Computed values

Within DD-PBE0, the H2 interstitial in amorphous In2O3 (remark: a learned potential made the glass; not checked against measurements) is found to have a standard deviation across sites next to voids of the minimum single-jump diffusion barrier of H2 (q = 0) of 0.33 eV.
the molecular N2 interstitial defect in a-InGaZnO4 cooled at a rate of 3 K ps⁻¹ was studied in r2SCAN meta-GGA (remark: a learned potential made the glass; not checked against measurements; a lower hop is often missed; one hop doesn't show how mobile it is), where its standard deviation across sites next to voids of the minimum single-jump diffusion barrier of N2 (q = 0) equals 0.68 eV.